Ba3Ge2O7 (space group C2) by DFT (r2SCAN) -> E$_{form}$ -2.58 eV atom⁻¹
ReNpUB$_6$ (space group Pbam) by DFT (r2SCAN) -> E$_{form}$ -0.61 eV atom⁻¹
SnPO$_3$F (space group Cc) by r2SCAN+rVV10 -> E$_{form}$ -2.27 eV atom⁻¹
Co$_3$CuO$_4$ (space group Cmce) by r2SCAN+U -> E$_{form}$ -1.09 eV atom⁻¹
SnHgCs$_2$ (space group P3$_1$21) by DFT (r2SCAN) -> E$_{form}$ -0.30 eV atom⁻¹
Ta3B2As2 (space group P-6m2) by DFT-PBE -> E$_{form}$ -0.58 eV atom⁻¹
GaVO$_6$H$_6$ (space group P1) by r2SCAN+U+rVV10 -> E$_{form}$ -1.54 eV atom⁻¹
NdMn2Si2 (space group I4/mmm) by DFT-PBE -> E$_{form}$ -0.56 eV atom⁻¹
Lu$_2$O$_2$Se (space group P$\bar{3}$m1) by r2SCAN+rVV10 -> E$_{form}$ -3.40 eV atom⁻¹
Zr$_2$NiS$_4$ (space group P$\bar{3}$m1) by r2SCAN+rVV10 -> E$_{form}$ -1.57 eV atom⁻¹
Li3Ni4CrO8 (space group C2/m) by DFT (r2SCAN) -> E$_{form}$ -1.68 eV atom⁻¹
Re$_2$Hg$_3$O$_8$ (space group P$\bar{1}$) by r2SCAN+rVV10 -> E$_{form}$ -1.31 eV atom⁻¹
MgNbCo2 (space group Fm-3m) by DFT (r2SCAN) -> E$_{form}$ -0.05 eV atom⁻¹
C$_2$H$_6$OSe (space group P$\bar{1}$) by r2SCAN+D4 -> E$_{form}$ -0.20 eV atom⁻¹
Fe2S3 (space group P-4) by DFT (r2SCAN) -> E$_{form}$ -0.44 eV atom⁻¹
spinel Ni$_2$LiO$_4$ by DFT (r2SCAN) -> E$_{form}$ -1.32 eV atom⁻¹
CuKCsP (space group Ama2) by DFT (r2SCAN) -> E$_{form}$ -0.39 eV atom⁻¹
Mn$_6$ZrGe$_5$Si (space group P$\bar{6}$m2) by DFT (r2SCAN) -> E$_{form}$ -0.32 eV atom⁻¹
NaPr2RuO6 (space group P21/c) by DFT (r2SCAN) -> E$_{form}$ -2.60 eV atom⁻¹
CoTiGe (space group P$\bar{6}$2m) by DFT-PBE -> E$_{form}$ -0.60 eV atom⁻¹
Ag$_2$O$_3$ (space group Fdd2), no spin by DFT-PBE -> E$_{form}$ 0.03 eV atom⁻¹; vs experimental value: Ag2O3 (Fdd2): formation enthalpy = 33.9 kJ/mol (298 K)
PtPdNi (space group Imm2) by DFT-PBE -> E$_{form}$ -0.02 eV atom⁻¹
Ir$_2$LaB$_2$ (space group P4/nmm) by DFT (r2SCAN) -> E$_{form}$ -0.56 eV atom⁻¹
RhScGe (space group Pnma) by DFT (r2SCAN) -> E$_{form}$ -1.05 eV atom⁻¹